Computed values

compound  space group  case  functional  remark  result
monoclinic Y6CuSe3S2  C2/m, #12  -  PET-OMat-S (machine-learned potential)  -  bulk modulus B_0 71 GPa
orthorhombic NiAgIn2 (010) surface  Imm2, #44  film 10.8 angstroms in thickness  r2SCAN meta-GGA  -  computed band gap 0.00 eV
cubic MgZrPdAg (110) surface  F-43m, #216  film 18.6 angstroms in thickness  r²SCAN+SOC  -  density of states within about 0.2 eV of the Fermi energy 0.629 states/eV per atom
CaNiN  P42/mmc  Cu substituting for Ni, 1 in 8  HSE06 hybrid DFT  doubtful: it includes the strain energy of another functional's geometry  energy of substitution -2.65 eV
monoclinic AuCuF6 (010) surface  P21/c, #14  film 5.5 angstroms in thickness  HISS  -  computed band gap 2.36 eV
Ni8Al  I4/mmm  (001) surface, 7.0 Å film  HISS  doubtful: the run may have ended in a false, metastable or unconverged electronic or spin state  vacuum work function 4.08 eV
ZrTiV4Ge4  P4/m  -  DFT (PBEsol)  -  density of states within about 0.4 eV of the Fermi energy 0.662 states/eV per atom; ΔE_mix vs. P4/mbm TiV2Ge2 and P4/mbm ZrV2Ge2 6.943 meV/atom
monoclinic HfZrPtSe6  Cm, #8  -  r²SCAN+rVV10  -  unit-cell edge length a 14.15 Å; lattice constant b 3.746 Å; c-axis length 8.568 Å; β (conventional cell) 107.0 degrees
rhombohedral tin disulfide  R-3m, #166  Ca_Sn (site 2 of 2), on 1 of 12 sublattice sites  r2SCAN meta-GGA  doubtful: the cell, or its vacuum, may be too small for this result  largest atomic spin magnetic moment 0.489 Bohr magnetons
rhombohedral YWN3  R3c, #161  Y_W⁰, 40-atom supercell, elemental reference states  r2SCAN meta-GGA  -  E_form 3.49 eV
cubic Na2LiRhH6 (110) surface  Fm-3m, #225  film 5.1 angstroms in thickness  MS-B86bl  doubtful: it includes the strain energy of another functional's geometry  E_surf 0.46 J m⁻²
tetragonal HfTa2N  P4/nmm, #129  -  SOGGA  -  density of states within about 0.2 eV of the Fermi energy 0.659 states/eV per atom
trigonal WMoCr  P3m1, #156  -  TASK  -  density of states within about 0.2 eV of the Fermi energy 0.495 states/eV per atom
C-type lutetium pyrosilicate  -  Cd_Lu, on 1 of 6 sublattice sites  MS0  doubtful: it includes the strain energy of another functional's geometry  energy of substitution 8.65 eV
Ba3Be3AsP2H3  R3  -  SevenNet-l3i5 (machine-learned potential)  -  heat of formation -0.66 eV atom⁻¹
PdTe  -  (11-20) film, about 10 Å thick  HSE06 hybrid DFT  -  computed band gap 0.00 eV